{"compound": "C substituting for O together with added H near the amorphous SiO2/amorphous InGaZnO4 interface (structural model 2)", "system": "distance from interface 2 into the amorphous InGaZnO4: 3.4 Å", "method": "DFT-HSE06", "remark": "one site in one model; a metastable level; the glass itself may hold the carrier; the passivant doesn't stay bonded at the defect; includes a wider rearrangement of the stack; an unsure charge correction; its depth differs with its charge; this method missed its lab check", "transition level above valence band of amorphous InGaZnO4 (+7/+5) [eV]": 2.55}